Crystal  Symmetry  System  Functional  Result  experimental value
ZrPd6Zn  P4/mmm, No. 123  -  r2SCAN  total magnetic moment per atom 0.00 Bohr magnetons per atom  -
CaBi6O4(PO4)4  P-1, No. 2  -  r2SCAN  theoretical density 6.89 g cm⁻³; signed distance to the hull of all other phases (positive above) -26 meV atom⁻¹; E_coh 4.88 eV/atom  -
Ca5Ge3H  I4/mcm, No. 140  -  r2SCAN  E_form -0.74 eV/atom  -
SrZn(SeO3)2  P21/c, No. 14  -  r2SCAN  shear modulus 19 GPa; modulus of elasticity in tension 47 GPa  -
Ac4InTe3  Cmmm, No. 65  -  r2SCAN  incompressibility 46 GPa  -
Ag6HgSiSe6  Pmn21, No. 31  -  HSE06  computed smallest direct gap 1.00 eV; computed band-gap energy (incl. SOC) 0.98 eV  Ag6HgSiSe6 (orthorhombic γ-phase): band gap = 1.0 eV
Ba3PdAs2  R-3m, No. 166  -  r2SCAN  theoretical density 5.31 g cm⁻³; signed distance to the hull of all other phases (positive above) 14 meV atom⁻¹; E_coh 3.83 eV/atom  -
cubic scandium oxide  -  spin-paired calculation  HSE06  computed smallest direct gap 5.72 eV; theoretical density 3.86 g cm⁻³  Sc2O3 (Ia-3): band gap = 5.9 eV (single crystal); Sc2O3 (cubic, Ia-3): density = 3.841 g/cm³ (theoretical density)